First-principles data

rMS-RPBEl predicts that Pb3SeSTe (C2/c) (remark: doubtful: it includes the strain energy of another functional's geometry) has an excess enthalpy over a mechanical mixture of Immm Pb<sub>3</sub>S<sub>2</sub>Te and Immm Pb<sub>3</sub>Se<sub>2</sub>Te of 2.141 meV/atom.